{"compound": "ordered Ba0.5Sr0.5Pd5", "space_group": "No. 47", "method": "DFT-r2SCAN", "average Bader charge of Ba [e]": 1.30, "average Bader charge of Sr [e]": 1.44, "average Bader charge of Pd [e]": -0.27}
{"compound": "YAu2In", "space_group": "P63/mmc", "method": "DFT-r2SCAN", "5p-projected electron count per In site in the occupied bands": 2.5, "In 5p-band center vs. E_F (occupied states) [eV]": -3.08}